| formula | symmetry | functional | plasma frequency [eV] | √⟨v_F²⟩ [×10⁵ m/s] | product of resistivity and mean free path [×10⁻¹⁶ Ω m²] | ωp,min [eV] | Drude plasma energy (maximum over directions) [eV] | resistivity × MFP along the best axis [×10⁻¹⁶ Ω m²] |
|---|---|---|---|---|---|---|---|---|
| CaYNi | C2/m | DFT (r2SCAN) | 2.72 | 3.15 | 22.7 | 2.55 | 2.87 | 21.1 |
| MgGa₂Sn₂ | P4/mbm | DFT (r2SCAN) | 7.34 | 10.6 | 10.3 | 6.76 | 8.37 | 8.13 |